First-principles data

MgNb4O10 [P1] by DFT-r2SCAN -> conduction-band density-of-states effective mass 2.4 m₀, electron effective density of states (Nc) at 300 K 9.5e+19 cm⁻³, CB1–CB2 separation 0.25 eV, hole eff. mass 2.4 m₀, DOS effective mass m*_DOS (holes) 4.9 m₀, VB effective density of states at 300 K 2.7e+20 cm⁻³
MgPd6Te [P4/mmm] by DFT-r2SCAN -> intraband plasma frequency 2.93 eV, root mean square (RMS) electron velocity on the Fermi surface 3.12 ×10⁵ m/s, ρλ 22.3 ×10⁻¹⁶ Ω m², ħω_p,min 2.49 eV, maximum plasma frequency 3.13 eV, resistivity–mean free path product along the best axis 18.3 ×10⁻¹⁶ Ω m²